First-principles data

- Ba5SrZrO8 in Immm, orthorhombic: rigid-ion Morse (force field) bulk elastic modulus 59 GPa